First-principles data

wurtzite BeO, H interstitial (Hᵢ), net spin 1 μB at charge 0 and 0 μB at charge -1 by r2SCAN (remark: one charge is never the lowest (negative U); such energies were too low in their lab check) → vertical transition energy for radiative electron capture, initial charge state 0 2.04 eV, vertical photoionization energy for electron emission from charge state -1 6.82 eV, vertical transition energy for radiative hole capture, initial charge state -1 1.74 eV, vertical hole photoionization energy of the defect in charge state 0 6.52 eV
InGaZnO4 in P2/m, Ga on Zn's site next to a vacancy of In, with its cations ordered, on the In site with 6 O neighbours at a mean 2.19 Å, net spin 1 μB at charge +1 and 2 μB at charge 0, in a metastable form at charge +1 by DD-r2SCAN (remark: may be a broken-symmetry spin state; one charge is never the lowest (negative U); the same atoms are lower as another defect; such values missed their lab check) → vertical transition energy for radiative electron capture, initial charge state +1 1.44 eV, vertical hole photoionization energy of the defect in charge state +1 2.65 eV
zinc-blende CdTe in F-43m, Mo on Cd's site, net spin 3 μB at charge +1 and 4 μB at charge 0 by DD-r2SCAN (remark: such values missed their lab check) → vertical transition energy for radiative electron capture, initial charge state +1 0.49 eV, vertical photoionization energy for electron emission from charge state 0 1.11 eV, vertical transition energy for radiative hole capture, initial charge state 0 0.69 eV, vertical hole photoionization energy of the defect in charge state +1 1.31 eV
tetragonal ZrSiO₄ in I4₁/amd, vacant Zr site (VZr), net spin 0 μB at charge 0 and 1 μB at charge -1, in a metastable form at charge -1 by HSE06 (remark: a lower electronic state was found; one charge is never the lowest (negative U); such energies were too low in their lab check) → vertical transition energy for radiative electron capture, initial charge state 0 0.44 eV, vertical hole photoionization energy of the defect in charge state 0 6.02 eV
2H-AlN, K on the Al site (KAl), net spin 1 μB at charge -1 and 0 μB at charge -2 by HSE06 (remark: such energies were too low in their lab check) → vertical transition energy for radiative electron capture, initial charge state -1 2.52 eV, vertical photoionization energy for electron emission from charge state -2 4.17 eV, vertical transition energy for radiative hole capture, initial charge state -2 1.42 eV, vertical hole photoionization energy of the defect in charge state -1 3.07 eV
4H-SiC in P6₃mc, O on the C site neighboring a H interstitial (O_C–Hᵢ), on the hexagonal site of C, net spin 0 μB at charge +3 and 1 μB at charge +2 by DD-r2SCAN (remark: one charge is never the lowest (negative U); the pair isn't bound at some charges; such values missed their lab check) → vertical transition energy for radiative electron capture, initial charge state +3 1.16 eV, vertical photoionization energy for electron emission from charge state +2 2.97 eV, vertical transition energy for radiative hole capture, initial charge state +2 0.53 eV, vertical hole photoionization energy of the defect in charge state +3 2.34 eV
tetragonal HfSiO₄ in I4₁/amd, Sb on the Hf site (SbHf), net spin 1 μB at charge 0 and 0 μB at charge -1 by r2SCAN (remark: one charge is never the lowest (negative U); such energies were too low in their lab check) → vertical transition energy for radiative electron capture, initial charge state 0 2.40 eV, vertical photoionization energy for electron emission from charge state -1 4.58 eV, vertical transition energy for radiative hole capture, initial charge state -1 1.42 eV, vertical hole photoionization energy of the defect in charge state 0 3.60 eV
wurtzite ZnO in P6₃mc, P on the O site (PO), net spin 1 μB at charge +6 and 0 μB at charge +5 by DD-r2SCAN (remark: it has rearranged away from the named sites; the same atoms are lower as another defect; an unsure charge correction; such values missed their lab check) → vertical transition energy for radiative electron capture, initial charge state +6 1.70 eV, vertical hole photoionization energy of the defect in charge state +6 1.65 eV
monoclinic HfO2 in P21/c, C on O's site next to La on Hf's site, on the O site with 3 Hf neighbours at a mean 2.08 Å, net spin 1 μB at charge +2 and 2 μB at charge +1, in a metastable form at charge +1 by HISS (remark: it has rearranged away from the named sites; one charge is never the lowest (negative U); such values missed their lab check) → vertical transition energy for radiative electron capture, initial charge state +2 0.80 eV, vertical photoionization energy for electron emission from charge state +1 3.06 eV
monoclinic ZrO₂, Cu on the Zr site (CuZr), net spin 0 μB at charge -1 and 1 μB at charge -2 by HISS (remark: the spin is unsure; such values missed their lab check) → vertical transition energy for radiative electron capture, initial charge state -1 3.15 eV, vertical photoionization energy for electron emission from charge state -2 5.73 eV
α-Al₂O₃, Hg on the Al site (HgAl), net spin 2 μB at charge +1 and 1 μB at charge 0 by DD-r2SCAN (remark: such values missed their lab check) → vertical transition energy for radiative electron capture, initial charge state +1 6.55 eV, vertical photoionization energy for electron emission from charge state 0 8.76 eV, vertical transition energy for radiative hole capture, initial charge state 0 1.39 eV, vertical hole photoionization energy of the defect in charge state +1 3.60 eV
α-GaN, P on the N site neighboring a F interstitial (P_N–Fᵢ), net spin 0 μB at charge +3 and 1 μB at charge +2, in a metastable form at charge +3 by r2SCAN (remark: it has rearranged away from the named sites; one charge is never the lowest (negative U); one charge would lose its carrier to a band; such energies were too low in their lab check) → vertical transition energy for radiative electron capture, initial charge state +3 2.05 eV, vertical hole photoionization energy of the defect in charge state +3 0.32 eV